Simulation summary

compound  symmetry  case  functional  remark  result
triclinic BaAu<sub>2</sub>SiS<sub>3</sub>Se  P1, No. 1  -  GGA-PBEsol  -  bulk elastic modulus 35 GPa
wolframite-type magnesium tungstate  -  Rh atom occupying a W lattice site, 1 in every 8 substituted  r²SCAN  -  net spin magnetization integrated over the cell 3 μ_B; maximum spin magnetic moment on a single atom 1.174 μ_B
monoclinic ScIBr  P2<sub>1</sub>/m, No. 11  Se atom occupying a Br lattice site, 1 in every 8 substituted  PET-OMat-S (machine-learned potential)  doubtful: it includes the strain energy of another functional's geometry  substitution energy -0.4 eV
hexagonal ordered MnAs<sub>0.5</sub>Sb<sub>0.5</sub>  P-6m2, No. 187  Bi atom occupying a Sb lattice site, Bi doping level: 11.1%  PBEsol+DMFT  -  largest local d moment surviving at long times in the paramagnet 2.745 μ_B; maximum equal-time d-shell moment 3.074 μ_B
trigonal Ti<sub>2</sub>Mo<sub>2</sub>S<sub>5</sub>Se<sub>3</sub>  P3m1, No. 156  -  r2SCAN+D3(BJ)  -  cell parameter a 3.294 Å; cell length c 24.84 Å
LiMgBN2  I-4m2  (100) surface, 15.1 Å film  HSEsol  doubtful: it includes the strain energy of another functional's geometry  surface energy per unit area 0.8 J/m²
orthorhombic Ta<sub>6</sub>MnFeIr<sub>8</sub>  Immm, No. 71  -  PBEsol+DMFT  -  largest local d moment surviving at long times in the paramagnet 1.765 μ_B; maximum equal-time d-shell moment 2.561 μ_B
tetragonal Mg<sub>3</sub>Zn<sub>2</sub>In(110)  P4/mmm, No. 123  9.2 Å slab  MS-B86bl  doubtful  mean density of states in a window of roughly ±0.2 eV centred on E<sub>F</sub> 0.472 states/eV per atom
MnSe  R-3m  neutral Se-on-Mn antisite (7-fold site), 24-atom cell  MS1  not the ground state  mean density of states in a window of roughly ±0.4 eV centred on E<sub>F</sub> 0.427 states/eV per atom; spin polarization near E<sub>F</sub> 16.87 %; net spin magnetization integrated over the cell 47.23 μ_B; maximum spin magnetic moment on a single atom 4.288 μ_B
orthorhombic Ca<sub>3</sub>Cu<sub>2</sub>O<sub>5</sub>(010)  Immm, No. 71  3.8 Å slab  PBEsol+DMFT  -  largest local d moment surviving at long times in the paramagnet 0.793 μ_B; maximum equal-time d-shell moment 0.924 μ_B
tetragonal W<sub>2</sub>IrCo  P4/mmm, No. 123  neutral Co monovacancy, pure-element reservoirs, 32-atom supercell  HSE  doubtful: it includes the strain energy of another functional's geometry  formation enthalpy 2.7 eV
cubic Y<sub>2</sub>PdGa  Fm-3m, No. 225  -  GGA-PBEsol  -  atomic volume 22 Å3/atom
LaAg9Zn3  P-1  Pb substituting for Ag (10-fold site), 1 in 18  r2SCAN+SOC  -  mean density of states in a window of roughly ±0.4 eV centred on E<sub>F</sub> 0.366 states/eV per atom
Mg3Si2  P43212  (100) surface, 5.2 Å film  MS-PBEl  doubtful: it includes the strain energy of another functional's geometry  surface energy per unit area 0.7 J/m²
tetragonal Sc<sub>2</sub>HfIn<sub>3</sub>  P4/mmm, No. 123  neutral Hf antisite on the In site (next to 4 Hf, 4 In and 4 Sc), pure-element reservoirs, 24-atom supercell  SevenNet-l3i5 (machine-learned potential)  -  formation enthalpy 0.7 eV
triclinic Pd<sub>13</sub>Sn<sub>2</sub>  P-1, No. 2  -  r2SCAN+D3(BJ)-ATM  -  mean density of states in a window of roughly ±0.4 eV centred on E<sub>F</sub> 0.952 states/eV per atom
Ta3Nb4Fe  P4/mmm  -  r²SCAN  -  cell parameter a 3.252 Å; cell length c 13.04 Å
cubic ZnCu<sub>3</sub>O<sub>4</sub>  Pm-3m, No. 221  -  GGA-PBEsol  -  mean density of states in a window of roughly ±0.4 eV centred on E<sub>F</sub> 0.543 states/eV per atom; shear modulus (VRH average) 48.87 GPa; VRH Young's modulus 135.6 GPa; ν<sub>H</sub> 0.388; longitudinal sound speed in the polycrystalline material 6.099 km/s; transverse elastic wave velocity in the polycrystal 2.613 km/s
monoclinic Na<sub>2</sub>GaF<sub>5</sub>  C2/m, No. 12  -  HSE  -  computed bandgap energy 7.7 eV
trigonal GaTeSiAs  P3m1, No. 156  two-dimensional (2D) nanosheet, layer number N = 1  vdW-DF-C09  doubtful  computed lowest direct bandgap 1.205 eV
hcp iron  -  Ni substitutional, 1 in every 36 substituted  r2SCAN+rVV10  -  mean density of states in a window of roughly ±0.4 eV centred on E<sub>F</sub> 0.932 states/eV per atom; spin polarization near E<sub>F</sub> -71.89 %; net spin magnetization integrated over the cell 96.06 μ_B; maximum spin magnetic moment on a single atom 2.867 μ_B
MgHgZn2Se3S  Cm  -  GGA-PBEsol  -  hole effective mass (harmonic mean over directions) 0.301 m_0; shear modulus (VRH average) 20.02 GPa; VRH Young's modulus 53.83 GPa; max. Γ phonon freq. (computed cell) 349.4 1/cm; alloy formation enthalpy from the Cm parent compounds MgHgZn<sub>2</sub>Se<sub>4</sub> and MgHgZn<sub>2</sub>S<sub>4</sub> -9.505 meV/atom; ν<sub>H</sub> 0.344
orthorhombic InAlPAs(010)  Pmm2, No. 25  10.2 Å slab  r²SCAN  -  E<sub>vac</sub> − E<sub>CBM</sub> 4.2 eV
PbTi3O7  P21/m  Ag substituting for Pb, 1 in 4  optB86b-vdW  -  computed maximum bandgap in the neighbourhood of the Fermi energy 1.626 eV; computed E<sub>LUMO</sub> − E<sub>HOMO</sub> 0.084 eV
tetragonal FeAu<sub>4</sub>  I4/mmm, No. 139  -  r²SCAN  -  cell parameter a 2.874 Å; cell length c 20.10 Å; crystallographic density D<sub>x</sub> 16.88 g/cm^3; ⟨d<sub>NN</sub>⟩ 2.786 Å; shortest nearest-neighbor distance 2.727 Å
Ta3V8Au  P3m1  -  GGA-PBEsol  -  formation energy from the elements -0.1 eV atom⁻¹
FePd6Al  P4/mmm  neutral Fe vacancy, 32-atom cell, from the pure elements  r2SCAN+rVV10  doubtful: it includes the strain energy of another functional's geometry  formation enthalpy 2.0 eV
InMnF3  C2/m  (100) surface, 21.6 Å film  r²SCAN  not the ground state  E<sub>vac</sub> − E<sub>CBM</sub> 2.8 eV
Sr2Au3Ga4Bi  C222  Zn substituting for Au (5-fold site), 1 in 9  GGA-PBEsol  -  mean density of states in a window of roughly ±0.4 eV centred on E<sub>F</sub> 0.358 states/eV per atom
tetragonal ZrPd<sub>7</sub>As<sub>2</sub>  I4/mmm, No. 139  -  HSE  -  computed bandgap energy 0.0 eV
orthorhombic Ag<sub>2</sub>GaAlTe<sub>4</sub>  Fmm2, No. 42  -  GGA-PBEsol  -  atomic volume 30 Å3/atom
Zr2PtNi2  P4/mbm  (100) surface, 6.9 Å film  r²SCAN  -  ⟨d<sub>NN</sub>⟩ 2.523 Å; distance between the top and bottom atomic planes of the slab 5.373 Å; shortest nearest-neighbor distance 2.425 Å